Sr3Lu2Ag2O5Se2 (space group I4/mmm) by r2SCAN+D3(BJ) → V/N 18.0 A^3/atom
ZnOsCs2C6N6 (space group No. 225) by r²SCAN → lattice parameter a 10.62 Å, theoretical density 3.752 g/cc, average nearest-neighbor distance 1.612 Å
In2S2Se (space group R-3m) by r2SCAN+D3(BJ) → ΔE_f -0.76 eV/atom
PdPtSi4 (space group No. 123), at 15 GPa by HSE → min. optical phonon freq. at Γ (imag. as negative) 84.59 cm^-1
Hg2Cd4Se4TeS (space group No. 8) by r²SCAN → calculated E_gap 0.27 eV
Sr3SSe2 (space group No. 164), ε_[1-100] = +0.5%, uniaxial by r²SCAN → min. optical phonon freq. at Γ (imag. as negative) 79.13 cm^-1
Ag2PbCl4 (space group C2/m) by GGA-PBEsol → ΔE_f -0.75 eV/atom
ScPdCuGe2 (space group I-4m2) by HSE03 → calculated E_gap 0.00 eV
OsNaCsO4 (space group No. 82), using the RbNaOsO4 cell parameters by GGA-PBEsol → min. optical phonon freq. at Γ (imag. as negative) 76.01 cm^-1
Ru2CaS5O (space group No. 8) by LDA (remark: doubtful: it includes the strain energy of another functional's geometry) → ΔE_f -0.93 eV/atom
ZnZr2Al2 (space group No. 139) by GGA-PBEsol → average DOS within approximately ±0.2 eV of the Fermi level 0.806 states/eV per atom, polarization-averaged intraband plasma energy 4.534 eV, Drude plasma frequency for light polarized in the basal plane 4.866 eV, Drude ħω_p (c-axis component) 3.785 eV, ρ_0λ averaged over transport directions 11.50 10⁻¹⁶ Ω m², ab-plane ρ × λ 9.635 10⁻¹⁶ Ω m²
Au4Rb6BrCl (space group No. 139) by GGA-PBEsol → electron band mass 0.31 m_e